First-principles data

Task: estimate the BLYP result for a (0 1 0) slab of rubidium metavanadate (RbVO3) (Pbcm, no. 57) (11.3 Å thick film).
Answer: ionization energy 5.75 eV

Task: estimate the r2SCAN result for the CdGaSbSe (11-20) surface (R3m, no. 160) (10.8 Å thick film).
Answer: ionization energy 5.26 eV

Q: What does PBEsol give for the CuAlSTe (0 1 0) surface (Cc, no. 9) (7.9 Å thick film)?
A: The ionization energy is 5.26 eV.

Q: What does HISS give for the AcCN2F (0 1 0) surface (P21/m, no. 11) (8.2 Å thick film)?
A: The ionization energy is 5.76 eV.

Q: What does HSE06+D3(BJ) give for a two-dimensional structure of Pt3TeS5 (Cm, no. 8) (1 monolayer) (remark: doubtful)?
A: The ionization energy is 5.77 eV.

Q: What does LAK give for a (001)-oriented film of strontium sulfide (SrS) (thickness ≈ 15 Å)?
A: The ionization energy is 4.87 eV.

Task: estimate the HSE06 result for the Zn4SSe3 (0 1 0) surface (Cm, no. 8) (9.8 Å thick film).
Answer: ionization energy 6.39 eV

Q: What does HSE06 give for the (11-20) surface of InGa4P2Sb3 (R3m) (8.4 Å film)?
A: The ionization energy is 5.18 eV.

Q: What does r2SCAN give for the BaScAuS3 (0 1 0) surface (P21/m, no. 11) (5.9 Å thick film)?
A: The ionization energy is 4.71 eV.

Task: estimate the r2SCAN+rVV10 result for the ZrSnO4 (1 1 0) surface (C2/c, no. 15) (9.2 Å thick film).
Answer: ionization energy 6.35 eV

Task: estimate the PBEsol result for the Sn2GeSi (0 0 1) surface (P21/m, no. 11) (hydrogen-terminated film, 7.0 Å thick).
Answer: ionization energy 4.65 eV

Q: What does r2SCAN give for a two-dimensional structure of Sn3S4Se2?
A: The ionization energy is 6.54 eV.

Task: estimate the HSE06+D3(BJ) result for a two-dimensional structure of Hf2VS3Se3 (Cm, no. 8) (number of layers: 2) (remark: doubtful).
Answer: ionization energy 6.06 eV

Q: What does LDA give for a (0 1 0) slab of strontium metasilicate (SrSiO3) (Pna21, no. 33) (16.9 Å thick film)?
A: The ionization energy is 5.39 eV.

Q: What does r2SCAN give for a (101)-oriented film of PtTe (about 14 Å thick, with sulfur in place of the outermost tellurium)?
A: The ionization energy is 5.55 eV.

Task: estimate the HSE12 result for a two-dimensional structure of scandium bromide (ScBr3) (R-3, no. 148) (number of layers: 2).
Answer: ionization energy 8.27 eV